Computed values

cubic Be4O3Te (space group P-43m, no. 215) was studied in WC (remark: doubtful: it includes the strain energy of another functional's geometry), where its E_mix (ref. BeTe and BeO, both F-43m) equals 708.9 meV per atom.